First-principles data

Task: estimate the r2SCAN-D4//ωB97X-D3(BJ) result for the gas-phase dissociative electron attachment e⁻ + CrCp(CO)2(NO) → Cr(CO)2(NO)⁻ + Cp (remark: not checked against measurements; the double hybrid and the other functionals disagree).
Answer: thermodynamic threshold (T = 0 K) 3.08 eV

Task: estimate the harmonic transition-state theory on rev-vdW-DF2 result for the reaction CuO(Cp)* → CuO* + (Cp)* on Cu(111) (remark: this method missed its lab check on barriers).
Answer: log10(k$_f$/s⁻¹) at 200 °C 6.3, log10(k$_f$/s⁻¹) at 300 °C 7.4, log10(k$_f$/s⁻¹) at 400 °C 8.2 and log10(k$_{rev}$/s⁻¹) at 300 °C, per site at unit coverages 10.3

Q: What does rev-vdW-DF2 give for interstitial F in the subsurface region of the Si-terminated h-MoSi$_2$(10-11) surface (adsorbate density 9.8 F nm⁻² (7/cell), lowest-energy subsurface position of the weakest-bound atom for depths down to 2.15 Å, remaining adsorbates on the surface) (remark: a whole plane shifted sideways, so it may depend on the slab's size)?
A: The greatest distance moved by a host atom under the combined influence of the cell's F atoms is 1.50 angstrom and the E$_{strain}$ of the host lattice (whole cell, due to all F atoms) is 4.39 eV.

Q: What does HSE06 on r2SCAN geometries give for an O atom (bonded to 4 In; 3.26 Å from the defect) at an O vacancy holding two H (charge +2; as one H on metal and a hydroxyl; the missing O was bonded to 4 In; nearest metals In at 2.1 Å, In at 2.5 Å, In at 2.6 Å, In at 3.1 Å and In at 3.7 Å) in amorphous 3:1:1 indium-gallium-zinc oxide (remark: such values missed their lab check; a learned potential made the glass; the sign means little, as η is near 1)?
A: The ¹⁷O quadrupole coupling C_Q (eQV_zz/h) is 1.81 MHz.

Task: estimate the optB88-vdW//rev-vdW-DF2 result for AlCl4(ads) on RuAl(110) with Al/Ru termination (remark: the same calculation in rev-vdW-DF2 missed its lab check; some starts fell apart, so it may be short-lived).
Answer: E$_f$ [reference phases: Al(s), HCl(g), H$_2$(g)] -6.54 eV

Task: estimate the ωB97X-D3(BJ) result for the product complex of the gas-phase reaction Hf(MeCp)2(CH3)2 + Si(NH2)4 → Hf(MeCp)(CH3)2(NH2) + Si(NH2)3(cyclo[C(CH3)CHCHCHCH]) (singlet; second reactant: a molecular model of an amino group; surface modeled: silicon nitride).
Answer: entropy difference ΔS vs. free reactants (298 K, 1 bar) -198.6 J/(mol K), Hf–N bond length for the shorter additional bond between the two reactants 2.40 angstrom, Mayer BO (Hf-N, shorter additional reactant–reactant bond) 0.43, Hf···N separation in the longer of the additional bonds joining the reactants 2.41 angstrom, Hf-N Mayer bond index for the longer of the additional bonds between the reactant fragments 0.46 and sum of Hirshfeld atomic charges Σq over the fragment from reactant 1 -0.18 e

Task: estimate the r2SCAN+rVV10 result for AlN in the flat-layer P6_3/mmc-type hexagonal structure (planarity imposed), with Be on 8.33% and Si on 8.33% of cation sites (zero external stress, random alloy modelled by one Al$_{40}$Be$_4$Si$_4$N$_{48}$ SQS) (remark: not checked against measurements).
Answer: ΔE relative to wurtzite 241.5 meV per formula unit

Q: What does PBEsol give for the band of the Mo-Cl stretch of Cl bonded to Mo (3 modes per cell) at the reacting site after the step O-H* + MoCl5 → O-MoCl4* + HCl on (0001)-oriented α-Al$_2$O$_3$ with a hydroxylated surface (15.3 bridging OH sites/nm²) (lateral cell size 1.4 nm²) (remark: the product may have lower forms)?
A: The mean bond distance of the stretching bonds is 2.323 angstrom.